{"compound": "interstitial H in amorphous In-Ga-Mg-O with an In:Ga:Mg atomic ratio of 1:1:1", "system": "one H–In bond (1.81 Å) and one H–Mg bond (1.90 Å), first O neighbour of H at 2.38 Å, defect in the -1 charge state", "method": "DFT (r2SCAN)", "remark": "a learned potential made the glass; this method's wavenumbers just missed their lab check", "largest harmonic wavenumber of the hydrogen vibrations [cm-1]": 1598, "QB(H) [e]": -0.56}
{"compound": "an O vacancy holding one H in amorphous In-Si-Zn oxide (In:Si:Zn = 3:1:2)", "system": "charge +1, with H bonded to In at 1.89 Å, In at 1.92 Å, and 2.62 Å from the nearest O", "method": "DFT (r2SCAN)", "remark": "a learned potential made the glass; this method's wavenumbers just missed their lab check", "largest harmonic wavenumber of the hydrogen vibrations [cm-1]": 1402, "QB(H) [e]": -0.44}
{"compound": "interstitial H in amorphous In-Sn oxide (In:Sn = 9:1)", "system": "charge -1, with H bonded to In at 1.74 Å, In at 1.89 Å, and 2.30 Å from the nearest O", "method": "DFT (r2SCAN)", "remark": "a learned potential made the glass; this method's wavenumbers just missed their lab check", "largest harmonic wavenumber of the hydrogen vibrations [cm-1]": 1930, "QB(H) [e]": -0.43}